{"formula": "SrBa3N2F2", "sg": "Cm, No. 8", "case": "neutral vacancy on the fluorine sublattice, Wyckoff position 2a at (0.34, 0, 0.13), F-rich limit", "xc": "r2SCAN meta-GGA", "E_f [eV]": 6.32}
{"formula": "half-Heusler TiNiSn", "sg": "F-43m", "case": "neutral Ni vacancy, Ni-rich", "xc": "r2SCAN meta-GGA", "E_f [eV]": 2.30}
{"formula": "Cu3AsS4", "sg": "Pmn2_1, No. 31", "case": "neutral vacancy on the arsenic sublattice, at the As-rich extreme", "xc": "r2SCAN meta-GGA", "E_f [eV]": 2.60}
{"formula": "MnSiN2", "sg": "Pna2_1, No. 33", "case": "neutral vacancy on the manganese sublattice, at the Mn-rich extreme", "xc": "r2SCAN meta-GGA", "E_f [eV]": 3.50}
{"formula": "NbHf3O", "sg": "Pm-3m, No. 221", "case": "neutral vacancy on the hafnium sublattice, at the Hf-rich extreme", "xc": "r2SCAN meta-GGA", "E_f [eV]": 1.93}
{"formula": "WZnO4", "sg": "P2/c, No. 13", "case": "neutral vacancy on the zinc sublattice, at the Zn-rich extreme", "xc": "r2SCAN meta-GGA", "E_f [eV]": 6.88}
{"formula": "L12 Fe3Ge", "case": "neutral vacancy on the iron sublattice, at the Fe-rich extreme", "xc": "r2SCAN meta-GGA", "E_f [eV]": 1.37}
{"formula": "Ge2Te3", "sg": "P-31m", "case": "neutral Ge vacancy, site 2e at 0 0 0.17, Ge-rich", "xc": "r²SCAN+rVV10", "E_f [eV]": 1.39}